Calculated properties

Compound  Symmetry  System  Theory  Surface energy [J/m2]
(10-10) TiNb2Ru3 surface  P-3m1, trigonal  7.6 Å thick film  r2SCAN  2.43